Simulation summary

Compound, Case, Functional, Remark, Result
adsorbed CH2NC on the Si-terminated (011) facet of IrSi (axes chosen so that b < a < c), -, rev-vdW-DF2, this method missed its lab check, "formation energy E_f with respect to gaseous CH4, NH3 and H2 2.85 eV"
single gas-phase pair of neutral F and Ta atoms, "zero of energy at infinitely separated atoms, lowest electronic state obtained", scalar-relativistic r2SCAN, not checked against measurements, V(r = 0.5 Å) 951.0 eV; V(r = 0.6 Å) 515.6 eV; V(r = 0.7 Å) 285.6 eV